When RuO4(a) → RuO3(a) + O(a) on the Ru(10-15) surface with a preadsorbed oxygen density of 8.9 atoms/nm² (supercell area of 1.35 nm²) is calculated with r²SCAN+rVV10//rev-vdW-DF2 (remark: the same calculation in rev-vdW-DF2 missed its lab check on clean surfaces' barriers; the layer rearranges into a higher form than its reference, and a lower one may exist; the barrier may be too high, as the path starts above the reactants' lowest state; the search may have missed a lower arrangement of the layer; the saddle is mainly another motion than the bond's breaking), the activation energy from the adsorbed reactant is 0.74 eV.
We ran RPBE//rev-vdW-DF2 on scission of SiCH2CHCH2* into CH2CHCH2* and Si* on the (100) face of the δ phase of Ni2Si terminated by Ni (axes b < a < c) and found that its activation energy from the adsorbed reactant is 1.12 eV.
When surface decomposition of CH2CHC* to CHCHC* + H* on the Si termination of tetragonal-phase MoSi2(112) is calculated with RPBE//rev-vdW-DF2, the activation energy from the adsorbed reactant is 1.53 eV.
When the splitting of AlH(CH3)Cl* into AlHCl* and CH3* on the Al3Ta(110) surface with aluminum as the outermost layer is calculated with rev-vdW-DF2 (remark: this method missed its lab check), the activation energy from the adsorbed reactant is 0.75 eV and the transition-state energy relative to the gas-phase reactant is -1.25 eV.
When cleavage of hydrogen from surface-bound CH3NCCH2, with CH2CNCH2 and H both staying adsorbed, on CoSi2(111) terminated by silicon is calculated with rev-vdW-DF2 (remark: this method missed its lab check), the activation energy from the adsorbed reactant is 1.45 eV and the transition-state energy relative to the gas-phase reactant is -0.92 eV.
We ran RPBE//rev-vdW-DF2 on the reaction iPr-dad* → 2 CH3CH(CH3)NCH* on Al/Co-terminated CoAl(110) (iPr-dad: 1,4-diisopropyl-1,4-diazabutadiene) and found that its activation energy from the adsorbed reactant is 0.34 eV and its transition-state energy relative to the gas-phase reactant is -0.57 eV.
We ran optB88-vdW//rev-vdW-DF2 on the dissociation step *CCN → *CN + *C on the (110) facet of IrAl terminated by both Al and Ir (remark: the same calculation in rev-vdW-DF2 missed its lab check; the surface itself rearranges) and found that its activation energy from the adsorbed reactant is 1.28 eV.
When decomposition of adsorbed Mo(PF2)2(PF3)3 to adsorbed Mo(PF2)2(PF3)2 and adsorbed PF3 on the Mo(110) surface is calculated with RPBE//rev-vdW-DF2 (remark: a bond is so stretched that an adsorbate may be little more than its pieces; the barrier may be too low, as DFT didn't follow the whole path), the activation energy from the adsorbed reactant is 0.20 eV.
We ran optB88-vdW//rev-vdW-DF2 on cleavage of fluorine from surface-bound SiClF, with SiCl and F both staying adsorbed, on NbSi2(10-12) terminated by silicon (remark: the same calculation in rev-vdW-DF2 missed its lab check; the surface itself rearranges) and found that its activation energy from the adsorbed reactant is 0.44 eV.
We ran optB88-vdW//rev-vdW-DF2 on the elementary step AlCl2F* → AlClF* + Cl* on the Al-terminated (110) surface of γ-TiAl (remark: the same calculation in rev-vdW-DF2 missed its lab check) and found that its activation energy from the adsorbed reactant is 0.32 eV and its transition-state energy relative to the gas-phase reactant is -1.80 eV.
When *CH3NH2 → *CH3NH + *H over Ir(111) is calculated with RPBE//rev-vdW-DF2, the activation energy from the adsorbed reactant is 1.28 eV and the transition-state energy relative to the gas-phase reactant is 0.53 eV.
We ran rev-vdW-DF2 on the reaction SiBr3Cl* → SiBr3* + Cl* on Si-terminated C54-TiSi2(111) (remark: this method missed its lab check) and found that its activation energy from the adsorbed reactant is 0.54 eV and its transition-state energy relative to the gas-phase reactant is 0.07 eV.